DFT results

Compound & Symmetry & Functional & Cell volume per atom [Å^3/atom] \\
\hline
BaSr$_{2}$Sn$_{3}$O$_{9}$ & P$\bar{3}$m1 & DFT-PBE & 14 \\